Simulation summary

compound; system; method; remark; result
reaction Cu(P(CH3)3)Cp(g) + 15/2 N2O(g) → Cu(s) + P(CH3)3(g) + 5 CO(g) + 15/2 N2(g) + 5/2 H2O(g); -; r²SCAN+rVV10//rev-vdW-DF2; this method missed its lab check, putting depositions too far uphill; "reaction energy from total electronic energies -13.45 eV; reaction free energy ΔG(T = 200 °C, pi = 1 bar for each gas) -19.68 eV; reaction free energy ΔG(T = 300 °C, pi = 1 bar for each gas) -20.84 eV; reaction free energy ΔG(T = 400 °C, pi = 1 bar for each gas) -22.01 eV"
surface reaction OCCH2CC(O)O_ads → CH2CC(O)O_ads + CO_ads over Ir(100); -; harmonic transition-state theory on RPBE//rev-vdW-DF2; -; "log10(k1/s⁻¹), forward step, T = 200 °C 6.4; log10(k1/s⁻¹), forward step, T = 300 °C 7.7; log10(k1/s⁻¹), forward step, T = 400 °C 8.6; 300 °C reverse rate constant per site at unit coverages, log10(k/s⁻¹) -1.6"
2H-AlN; yttrium–scandium complex (Y_Al–Sc_Al), charge -1, spin 1/2, about C1 symmetry, nucleus: Al with 4 N at 1.87 to 1.90 Å, 5.31 Å from the atom with the most spin; PBEsol on HSE06 geometries; -; "quadrupole coupling constant CQ(²⁷Al) 2.17 MHz; spin-up minus spin-down electron count in the atom's Voronoi cell 0.009 electrons"
Ti(CH3)Cl3 adsorbed on Al-terminated Al3Ti(110); -; rev-vdW-DF2; -; longest Ti–Cl bond in the adsorbed species 2.46 Å